MACE-MPA-0 (machine-learned potential) predicts that NaO2Br (C2/c) has a formation energy per atom of -0.8 eV per atom.
GGA-PBEsol predicts that the magnesium tin arsenide MgSn2As2 (Cmc21) (+1% [100] uniaxial strain) has an axial stress under uniaxial loading (tensile positive) of 0.543 GPa.
GLLB-SC predicts that ordered PbSn0.5Si0.5P2 (I-4) has a reciprocal of the direction-averaged inverse hole effective mass of 0.526 mₑ.
PBEsol+DMFT gives the Ta-Co-Au compound TaCo4Au (F-43m) a largest long-lived d-shell local moment in the paramagnetic state of 0.466 μ_B, a highest instantaneous on-site magnetic moment of the d electrons of 1.494 μ_B and a QP mass enhancement of 1.745.
vdW-DF2 gives KPH (P1) (+3% axial strain along [100] at fixed cross-section) a calculated band gap of 1.9 eV.
r2SCAN+D3(BJ)-ATM gives the barium gallium niobium oxide Ba2GaNbO6 (P4/mmm) (remark: without LO-TO splitting) a maximum zone-center phonon frequency (no LO-TO splitting) of 695 cm⁻¹.
r2SCAN+rVV10 gives the yttrium cobalt phosphide Y2Co5P2 (P4/mmm) (remark: doubtful) an average DOS within approximately ±0.2 eV of the Fermi level of 0.384 states/eV per atom.
r²SCAN predicts that the scandium titanium niobium oxide ScTi2NbO7 (Cmcm) has a formation energy per atom of -3.1 eV per atom.